| crystal | symmetry | case | method | remark | calculated largest spacing between adjacent energy levels near the Fermi level [eV] | calculated energy gap between occupied and unoccupied states [eV] |
|---|---|---|---|---|---|---|
| GaAl6P7 | R3 | In substituting for Al (site 2 of 2), 1 in 12 | DD-PBE0 | - | 2.229 | 2.229 |
| Ga2Al5P4As3 | R3m | Si substituting for P (site 3 of 4), 1 in 16 | r²SCAN | doubtful: the moment doesn't fit the electron count, so bands are partly filled on this k-mesh | 1.298 | 0.000 |